* Co1 Ru5 W2 (Amm2): DFT-LDA density of states within about 0.2 eV of the Fermi level 0.916 states/eV per atom